DFT results

rock-salt PbS, interstitial Ar atom; DD-RSH-CAM; nearest-neighbour Ar–Pb distance, charge state 0 2.93 angstrom